First-principles data

Formula	Symmetry	System	Method	Longest Te–X distance (X = first-shell neighbor) [angstrom]	ε_⊥ (normal to the (010) plane) [%]
WMo₃S₆Te₂	Imm2	+3% equibiaxial strain in (010)	r2SCAN+D3(BJ)	2.720	-1.197